First-principles data

According to HSE06-D3(BJ)//r²SCAN+rVV10, the etch step (*Si)2SiBr2 → the surface without it + SiBr2(g) (SiBr2 leaving; once the site has reacted with 1 HBr) on Si(100)-(2×1):H with one H per dimer atom (1.18 nm² cell) (remark: r2SCAN+rVV10 missed its lab check on desorption) has a rxn energy (to sep. products) of 3.76 eV.
According to r2SCAN meta-GGA, an O vacancy holding one H (charge 0; as H on metal; the missing O was bonded to 3 In and 1 Ga; nearest metals Ga at 1.8 Å, In at 2.3 Å, In at 2.5 Å, In at 2.8 Å and In at 3.5 Å) in amorphous In-Ga-Zn oxide (In:Ga:Zn = 10:1:1) (remark: not checked against measurements; a learned potential made the glass; it may ionize in a larger cell; this form is never the stable one in HSE06) has a square root of the second central moment of the full EPR spectrum due to In, Ga and H hyperfine interactions of 688.2 mT, a standard deviation of the full EPR spectrum due to In, Ga and H hyperfine splittings excluding the largest-contributing nucleus of 21.6 mT and a participation ratio (PR) of the spin density as a fraction of a roughly 180-atom cell of 0.024.
At the r2SCAN meta-GGA level, the Ge_Si-B_C complex in 4H-SiC (4H polytype, charge -1, on the C site with 4 Si at 1.89 Å and the Si site with 4 C at 1.89 to 1.90 Å, atom: B with 3 Si at 1.90 Å and 1 Ge at 1.95 Å, part of the defect) shows a net Bader charge on B in the ground state of -2.16 e.
At the r²SCAN ΔSCF on r²SCAN+rVV10 geometries level, a surface O atom (bonded to H and Zn, and to Cl of the adsorbate; 0.6 Å above the adsorbate-free surface's top heavy atom) beside intact adsorbed Cl2 on hydroxylated wurtzite ZnO(0001), with 5.6 bridging OH per nm² (coverage 0.92 per nm²) (remark: its lab check passed, but had no case like this; the slab has an unscreened polarization field; partly dissociated, with a bond stretched by over 18%; at best metastable, as a reacted form is lower; a bond of the surface opens; less sure, as electrons probably drifted into a level that the hole pulls down) shows a relaxation contribution to the O 1s chemical shift with respect to the substrate peak of 0.23 eV.
At the PBEsol + Landauer transport level, Ni impurity at the hcp Ru (11-23)[1-100] symmetric tilt GB (substituting for Ru, 1.21 solute atoms per nm²) (remark: the same calculation in r2SCAN missed its lab check on pure metals' clean boundaries; may not be converged) shows an added area-specific resistance vs. the undoped boundary of -0.008 fΩ m², a resistance–area product (RA) of 0.639 fΩ m², a mean electron reflection probability of 52.5 % and a Landauer–Büttiker conductance per unit area of 0.8212 ×10¹⁵ S/m².
At the r2SCAN meta-GGA level, an In atom (bonded to 5 O; 2.94 Å from the defect) at interstitial H (charge -1; as a hydroxyl; nearest metals In at 2.6 Å, In at 2.7 Å, In at 2.7 Å, In at 2.9 Å and In at 2.9 Å) in In2O3 (amorphous) (remark: not checked against measurements; a learned potential made the glass; metals trap two of the electrons, and in HSE06 such forms are almost never as stable as charge +1; includes a lasting rearrangement of the glass; without the cell's charged background, about 0.2 eV higher per unit of positive charge; with the core hole its sign may differ) shows an initial-state indium 1s core-electron binding energy minus its mean value in the film without defects of 0.06 eV and a change in the atom's initial-state In 1s binding energy on introducing the defect of -0.02 eV.
According to rev-vdW-DF2//r²SCAN+rVV10, dicobalt hexacarbonyl tert-butylacetylene adsorbed on hydroxylated monoclinic HfO2(-111), with 2.3 terminal OH, 2.3 bridging OH and 2.3 H2O per nm² (coverage 0.76 per nm², intact) (remark: not checked against measurements) has an adsorption energy E_ads (negative = exothermic) of -0.74 eV.
At the PBE0-D3(BJ) on r²SCAN+rVV10 geometries level, the reaction Y-O + NH3 → Y-NH2 + H-O of one molecule with one Y-O bond in amorphous phase of Y2O3 (at one 2.44 Å bond picked as typical, with the attacked Y bonded to 6 O, and the leaving O to 4 Y at angles of 100°, 106° and 142° to the bond) (remark: barely checked against measurements; a learned potential made the glass; other bonds change too; probably about 0.2 eV too low, to judge by coupled cluster on molecules; the search is unsure in glasses with a metal; the attacked bond doesn't fully break; counted from a lower form of the glass) shows a transition-state energy relative to the gas-phase molecule and pristine glass of 1.11 eV.
According to ωB97X-D3(BJ), gaseous TaF4(NiPr2)⁺ (doublet, cation of: (diisopropylamido)tetrafluorotantalum) (remark: the ion is at best metastable) has a largest fluorine–tantalum–nitrogen bond angle of 125 deg.
According to HSE06 on r²SCAN geometries, an O atom (bonded to 1 In and 2 Ga; 3.00 Å from the defect) at an O vacancy (charge 0; the missing O was bonded to 2 In and 1 Ga; nearest metals In at 1.8 Å, Ga at 1.8 Å, In at 2.5 Å, Ga at 3.6 Å and Ga at 3.6 Å) in a-In-Ga-O (cation ratio In:Ga = 1:2) (remark: such values missed their lab check; a learned potential made the glass) has a ¹⁷O C_Q of 6.56 MHz.
At the r2SCAN meta-GGA level, an In atom (bonded to 6 O; 2.63 Å from the defect) at interstitial H (charge -1; as a hydroxyl; nearest metals Ga at 2.4 Å, In at 2.6 Å, In at 2.7 Å, In at 2.8 Å and In at 2.9 Å) in amorphous In-Ga oxide (In:Ga = 3:1) (remark: such values missed their lab check, which had only other elements; a learned potential made the glass; metals trap two of the electrons, and in HSE06 such forms are almost never as stable as charge +1; includes a lasting rearrangement of the glass) shows a C_Q (e²qQ/h) of ¹¹⁵In of -239 MHz and a quadrupole asymmetry parameter η of 0.41.
At the r²SCAN ΔSCF on r²SCAN+rVV10 geometries level, an N atom (in C9H17HfN2; bonded to 2 C and Hf) of reacted HfCp(NMe2)3 (split into C9H17HfN2 (on Mo and O) and C2H6N (on Mo)) on (110) surface of molybdenum with a 2×1 superstructure of oxygen in threefold hollows at half-monolayer coverage (coverage 0.89 per nm²) (remark: not checked against measurements; other products may be lower; the hole is probably overscreened in this small cell) shows a core-level N 1s binding-energy shift (relative to N bonded to 2 C and Hf in gaseous HfCp(NMe2)3, a mean over 3 such atoms, after adding the adsorbate-free surface's work function) of 0.14 eV and a final-state (screening) part of the N 1s shift (relative to N bonded to 2 C and Hf in gaseous HfCp(NMe2)3, a mean over 3 such atoms, after adding the adsorbate-free surface's work function) of -1.59 eV.
At the harmonic transition-state theory on r²SCAN+rVV10//rev-vdW-DF2 level, the reaction CH3CHCH* → CH3CCH* + H* on Al-terminated D023-ZrAl3(110) (remark: the same calculation in rev-vdW-DF2 missed its lab check on barriers) shows a log10(k_f/s⁻¹) at 200 °C of 4.1, a log10(k_f/s⁻¹) at 300 °C of 5.6, a log10(k_f/s⁻¹) at 400 °C of 6.7 and a log10 of the backward rate constant in site⁻¹ s⁻¹ at 300 °C and unit coverages of 3.5.
At the ωB97M-V//ωB97X-D3(BJ) level, the gas-phase dissociative ionization e⁻ + ScCl3(PMe3) → ScCl3 + PMe3⁺ + 2 e⁻ (remark: not checked against measurements) shows a thermochemical threshold at 0 K of 9.34 eV.
At the LAK on r²SCAN geometries level, an O atom (bonded to 2 Ga and 1 Zn; 3.49 Å from the defect) at interstitial H (charge +1; as a hydroxyl; nearest metals Ga at 2.4 Å, Ga at 2.5 Å, Zn at 2.8 Å, Zn at 2.8 Å and Ga at 3.0 Å) in amorphous Ga-Zn oxide (Ga:Zn = 1:1) (remark: such values missed their lab check; a learned potential made the glass) shows a ¹⁷O C_Q of 5.14 MHz.
At the ωB97M-V/SMD//B3LYP-D4 with 12 explicit outer waters level, aqueous [Zr(C4H5NO4)(OH)2(H2O)2] (pentagonal bipyramidal, singlet, ligand bound by 1 amine N and 2 carboxyl O; ligand, in any protonation state: L-aspartate) shows a total outer-water charge (IAO) of -0.03 e.
At the binary-encounter-Bethe (BEB) theory on G0W0 levels//ωB97X-D3(BJ) level, gaseous Ga(NH2)(NHtBu)2 (name: amidobis(tert-butylamido)gallium) (remark: not checked against measurements) shows a total electron ionization cross section at 70 eV of 34.5 Å², a total electron ionization cross section at 100 eV of 33.7 Å², a total electron ionization cross section at 200 eV of 27.0 Å², a total electron ionization cross section at 500 eV of 16.1 Å² and a total electron ionization cross section at 1000 eV of 9.87 Å².
At the rev-vdW-DF2 level, the reaction NiCp(NO)* → Ni(cyclo[CCHCHCHCH])(NO)* + H* on Ni-terminated δ-Ni2Si(100) (axes b < a < c) precovered with 7.6 H per nm² (1.05 nm² cell) (remark: this method missed its lab check on clean surfaces' barriers; the layer rearranges into a higher form than its reference, and a lower one may exist; the barrier may be too high, as the path starts above the reactants' lowest state) shows a reaction barrier measured from the adsorbed reactant of 1.73 eV.
According to RPBE//rev-vdW-DF2, the reaction CH3CH2OH* → CH2CH2OH* + H* on Pt(111) (remark: the reactant is unbound in this method, so this means little) has a reaction barrier measured from the adsorbed reactant of 1.04 eV.
At the r²SCAN + spin-orbit coupling level, Lu2Ni2Al [Immm] (remark: not checked against measurements) shows a squared Drude plasma frequency (ħω_p)² along a of 30.9 eV², a (ħω_p,b)² of 7.54 eV² and a (ħω_p,c)² of 16.1 eV².
At the HSE06 hybrid DFT level, Y on Ge's site in rutile GeO2 [P42/mnm] (charge +1, spin 1, about C2v symmetry, nucleus: Ge with 6 O at 1.88 to 1.92 Å, 4.3 Å from the atom with the most spin, mean of 4 alike) shows a ⁷³Ge quadrupolar coupling constant of 16.6 MHz, a η of 0.61, a spin-up minus spin-down electron count in the atom's Voronoi cell of 0.000 electrons and a d-projected spin magnetization within the atom's PAW sphere of 0.001 electrons.
According to r2SCAN meta-GGA, an O atom (bonded to 4 Zn; 3.29 Å from the defect) at interstitial H (charge -1; as a hydroxyl; nearest metals Zn at 2.3 Å, In at 2.5 Å, Zn at 2.6 Å, In at 2.8 Å and In at 2.8 Å) in amorphous In-Ga-Zn oxide (In:Ga:Zn = 2:1:3) (remark: such values missed their lab check; a learned potential made the glass; it may ionize in a larger cell; metals trap two of the electrons, and in HSE06 such forms are almost never as stable as charge +1) has a ¹⁷O C_Q of -2.81 MHz and a quadrupole asymmetry parameter η of 0.84.
According to r²SCAN+rVV10, the reaction Si-O + NH3 → Si-NH2 + H-O of one molecule with one Si-O bond in amorphous phase of Zn2SiO4 (at one 1.65 Å bond picked for a low product, with the attacked Si bonded to 4 O, and the leaving O to 1 Si and 2 Zn at angles of 119° and 123° to the bond) (remark: a learned potential made the glass; other bonds change too) has a ZPVE contribution to the reactant-complex energy (w.r.t. the infinitely separated molecule and glass) of 0.20 eV and a ΔE_ZPE for the reaction (starting from the free gas and the empty glass) of 0.12 eV.
According to ωB97M-V/SMD//B3LYP-D4 with no outer waters, [Ru(C2H3O2)(OH)(H2O)4] in water (octahedral, singlet, ligand bound by 1 carboxyl O; ligand, in any protonation state: acetate) has an energy of the highest occupied molecular orbital of -7.289 eV, an energy of the lowest unoccupied molecular orbital (which may be diffuse) of 0.581 eV, a solvation energy ΔE_solv in implicit solvent of -183.5 kJ mol⁻¹ and a dipole moment μ of 9.88 D.